Au2ZnGeTe4 (I-4), on the lattice of Ag2ZnGeTe4 | r²SCAN | mean NN distance 2.689 Å | avg. NN distance at the Au site (4 neighbors) 2.748 Å